{"compound": "NiCl2 (bulk)", "space_group": "R-3m", "system": "etch reaction NiCl2(s) + CF3COOH(g) → NiCl(CF3COO)(g) + HCl(g)", "method": "rev-vdW-DF2//r2SCAN+rVV10", "remark": "only r2SCAN+rVV10 has a lab check's verdict", "total reaction energy per atom removed [eV]": 2.48}
{"compound": "fluorinated α-Al2O3(0001), with 10.2 F per nm²", "system": "reaction Al* + 3 F* + 2 CH4(g) → Al vacancy + AlF(CH3)2(g) + 2 HF(g) at a top Al atom (originally bonded to 3 F and 3 O), in a rebuilt form of the surface, 1.37 nm² cell", "method": "r2SCAN+rVV10", "remark": "this method missed its lab check on which materials etch; the starting site has a lower form; the surface has many rebuilt forms, and lower ones may exist", "total reaction energy per atom removed [eV]": 8.53}